[r2SCAN meta-GGA] cadmium monosulfide [R3m, rhombohedral], Se atom occupying a S lattice site (Se_S) (site 3 of 3), 1 out of 12: ΔE_sub = 0.17 eV
[DFT (PBEsol)] Mn3AgN [P-4m2], neutral N-on-Ag antisite, 30-atom cell, from the pure elements: E_form = 0.14 eV
[r2SCAN meta-GGA] V4AlSe8 (0 0 1) surface [F-43m, cubic], 5.0 Å thin film (remark: doubtful: the cell's symmetry or starting geometry may have kept it from a lower structure): density of electronic states g(E) within roughly 0.2 eV on either side of the Fermi level = 0.324 states/eV per atom
[HSE12+SOC] HfTiNbSn, (110) film, thickness ~12 Å, In replacing the outermost Sn atoms: density of electronic states g(E) within roughly 0.2 eV on either side of the Fermi level = 0.619 states/eV per atom
[r2SCAN meta-GGA] monoclinic lanthanum orthotantalate [P2_1/c, monoclinic], Cd atom occupying a Ta lattice site (Cd_Ta), 1 out of 4: largest atomic spin magnetic moment = 0.635 Bohr magnetons
[HSE06 hybrid DFT] BaCuCrAs2 [I-4m2, tetragonal] (remark: doubtful: it includes the strain energy of another functional's geometry): heat of formation = -0.67 eV per atom
[DFT (PBEsol)] V2Ti2O7 (0 1 0) surface [P-1, triclinic], 15.0 Å thin film: electron affinity = 5.10 eV
[DFT (PBEsol)] CdZn2STe2 [Cm, monoclinic]: computed band gap = 0.66 eV
[PET-MAD-S 1.6 (machine-learned potential)] BaBF5 (1 0 0) surface [Pmn2_1, orthorhombic], 9.9 Å thin film: surface energy per unit area = 0.47 J/m^2
[WC] SrAg2InGa [Imm2], neutral Ga interstitial, 25-atom cell, from the pure elements (remark: doubtful: it includes the strain energy of another functional's geometry): E_form = 0.58 eV
[r2SCAN meta-GGA] MgCoB [P4/nmm], (100) surface, 10.5 Å film: computed band gap = 0.00 eV
[DFT-LDA] Hf2PdCu2 [P4/mbm, tetragonal]: density of electronic states g(E) within roughly 0.2 eV on either side of the Fermi level = 0.775 states/eV per atom